Computed values

formula & symmetry & theory & ΔE$_f$ [eV atom⁻¹] \\
\hline
K2TaNbO6 & C2 & MACE-MPA-0 (machine-learned potential) & -2.63 \\